Task: estimate the r2SCAN result for the Σ35 (513)[11-2] symmetric tilt grain boundary in rock-salt ZrN.
Answer: minimum N–N separation 2.57 Å, smallest distance between an nitrogen atom and any zirconium atom 2.09 Å and minimum Zr–Zr separation 3.09 Å

Task: estimate the r2SCAN result for the (31-41) twin boundary in WC-type TaN.
Answer: shortest N–N interatomic distance 2.74 Å, N-Ta distance of closest approach 2.05 Å and shortest Ta–Ta interatomic distance 2.66 Å